monoclinic HfO2 (space group P21/c), Al on Hf's site next to interstitial Cu, charge +3, spin 1/2, about C1 symmetry, nucleus: Hf with 7 O at 2.02 to 2.21 Å, 2.18 Å from the atom with the most spin by PBEsol on HSE06 geometries (remark: the isotropic part lacks core polarization) -> ¹⁷⁷Hf Fermi contact hyperfine interaction -12.8 MHz, ¹⁷⁷Hf dipolar HFC A_dip (A∥ = A_iso + 2A_dip) 0.46 MHz